Crystal, Case, Theory, Remark, Axial ⁹¹Zr hyperfine coupling b (A∥ = a + 2b) [MHz]
monoclinic zirconia, "S-on-O substitution (S(O)), charge -1, spin 1/2, on the O site with 3 Zr at a mean 2.09 Å, about C1 symmetry, nucleus: Zr with 7 O at 2.07 to 2.28 Å, 3.17 Å from the atom with the most spin", DD-PBE0 on HSE06 geometries, "hardly checked against measurements for such a metal; the orbital term is left out, and may be large; the isotropic part lacks core polarization", -6.54